| crystal | space group | method | result |
|---|---|---|---|
| K2Mn3S4 | P2/c | r2SCAN shifted to the HSE06 gap | refractive index at 589 nm (perpendicular to the bc plane) 2.11; refractive index at 589 nm (along c) 2.22; refractive index at 589 nm (along b) 2.24 |
| Rb<sub>2</sub>KAgCl<sub>4</sub> | Cmcm | r2SCAN+rVV10 | distance to the next valence band 0.00 eV |
| Cs₂CeGe₃O₉ | P6₃/m, No. 176 | r2SCAN | electrons per atom (filled shells, Cs 5p) 5.9; band centre from the valence band top (filled shells, Cs 5p) -6.01 eV; electrons per atom (filled shells, Ce 5d) 1.4; band centre from the valence band top (filled shells, Ce 5d) -2.22 eV; electrons per atom (filled shells, Ce 4f) 0.9; band centre from the valence band top (filled shells, Ce 4f) -0.88 eV |
| ScZr2Ni3 | P4/mmm | r2SCAN | states at the Fermi level per eV per atom of its element (Sc 3d) 0.71; states at the Fermi level per eV per atom of its element (Zr 4d) 1.13; states at the Fermi level per eV per atom of its element (Ni 3d) 0.59 |
| TbGaTeO6 | P312 | r2SCAN | hole mass (in the ab plane) 7.4 m_e; hole mass (along c) 3.7 m_e |
| OsCl<sub>4</sub>F<sub>2</sub> | P-1 | r2SCAN+rVV10 | resistivity times mean free path along worst axis 133 ×10⁻¹⁶ Ω m²; spin polarisation of current 100 % |
| Pd<sub>3</sub>Pt<sub>4</sub>Cu<sub>2</sub> | C2/m | r2SCAN | magnetisation 0.049 T; spin polarisation at Fermi level -8 % |
| TlMnVCl<sub>6</sub> | C2 | r2SCAN+U+rVV10 | sizes of spin moments (with spin-orbit coupling, Mn) 4.48 μB; sizes of spin moments (with spin-orbit coupling, V) 1.77 μB; net spin moment (with spin-orbit coupling) 7.00 μB per formula unit |
| C14H14N4O4 | P-1 | r2SCAN+rVV10 | electron mass (at 2° from a) 1.9 m_e; electron mass (at 8° from b) 23 m_e |
| V<sub>2</sub>O<sub>2</sub>(CN<sub>2</sub>) | P-3m1 | r2SCAN | magnetisation 0.66 T |
| Y2Si9B36C | Cm | r2SCAN | band centre from the valence band top (filled shells, C 2p) -3.52 eV |
| Y<sub>2</sub>Pd<sub>3</sub>CuAl<sub>4</sub> | P-4m2 | r2SCAN | absorption of a small sphere in water (400 to 700 nm) 36 μm²/μm³; absorption of a small sphere in water (700 to 1350 nm) 4.1 μm²/μm³ |